{"formula": "Y₆SnAs₃S₂", "sg": "C2/m", "xc": "r2SCAN meta-GGA", "real part ε1 of the complex permittivity for 633 nm light": 5.3, "optical dielectric constant (imaginary part, 633 nm)": 6.7}
{"formula": "Fe₄NiPt₅", "sg": "P4/mmm", "xc": "r2SCAN meta-GGA", "real part ε1 of the complex permittivity for 633 nm light": 1.1, "optical dielectric constant (imaginary part, 633 nm)": 29}
{"formula": "La₃Ni₈In", "sg": "R3m", "xc": "r2SCAN meta-GGA", "real part ε1 of the complex permittivity for 633 nm light": 2.8, "optical dielectric constant (imaginary part, 633 nm)": 26}
{"formula": "FeCo₂Pt", "sg": "I4̄m2", "xc": "r2SCAN meta-GGA", "real part ε1 of the complex permittivity for 633 nm light": -6.1, "optical dielectric constant (imaginary part, 633 nm)": 26}
{"formula": "BaRh₂Zn₃", "sg": "Cmcm", "xc": "r2SCAN meta-GGA", "real part ε1 of the complex permittivity for 633 nm light": -5.9, "optical dielectric constant (imaginary part, 633 nm)": 17}
{"formula": "Sc₂ZnIn₂", "sg": "Amm2", "xc": "r2SCAN meta-GGA", "real part ε1 of the complex permittivity for 633 nm light": 2.5, "optical dielectric constant (imaginary part, 633 nm)": 17}
{"formula": "TbAl₄", "sg": "Imma", "xc": "r2SCAN meta-GGA", "real part ε1 of the complex permittivity for 633 nm light": -6.9, "optical dielectric constant (imaginary part, 633 nm)": 39}
{"formula": "TiNb₂Ir₃", "sg": "Cmmm", "xc": "r2SCAN meta-GGA", "real part ε1 of the complex permittivity for 633 nm light": 16, "optical dielectric constant (imaginary part, 633 nm)": 26}